Relaxed structures from a DFT study of gaseous YCl3(NCMe); name: (acetonitrile)trichloroyttrium

They can include metastable forms and fragments. An ion may have rearranged or come apart. Learned potentials proposed many of the starting structures.

The anion of YCl3(NCMe) (2 C, 3 Cl, 3 H, 1 N and 1 Y atoms, charge -1, doublet), relaxed in ωB97X-D3(BJ):
10
pbc="F F F"
Y -0.275 0.558 -1.762
Cl -1.353 -0.34 -3.863
Cl 2.197 0.781 -2.216
Cl -1.351 2.765 -1.196
C 0.337 -0.545 1.929
C -0.118 -0.436 0.503
N -0.814 -1.107 -0.239
H 0.009 0.336 2.484
H -0.062 -1.449 2.403
H 1.429 -0.564 1.959
